Computed values

Mn2TaB4 (space group Immm), C replacing B (CB) (3-fold site), 1 in 20 / DFT (PBEsol) / electronic density of states near the Fermi level (within about 0.4 eV): 0.381 states/eV per atom / total magnetic moment per cell: 18.23 μ_B / maximum atom-resolved spin moment: 1.808 μ_B
Sn2Cd2K3Rb (space group Pm), neutral Cd-on-K antisite defect (CdK) (site 2 of 3), 32-atom cell / DFT (PBEsol) / theoretical E_LUMO − E_HOMO: 0.000 eV